Calculated properties

Compound	System	Theory	Remark	¹⁷O quadrupolar coupling constant C_Q [MHz]
low-density amorphous InGaZnO4 (5.24 g/cm³)	O atom (bonded to 2 In, 1 Ga and 1 Zn; 2.65 Å from the defect) at interstitial H (charge -1; as H on metal; nearest metals Ga at 1.6 Å, Ga at 2.5 Å, In at 2.7 Å, Ga at 3.2 Å and Ga at 3.8 Å)	HSE06 on r2SCAN geometries	such values missed their lab check; a learned potential made the glass; usually not the lowest form at this charge	2.54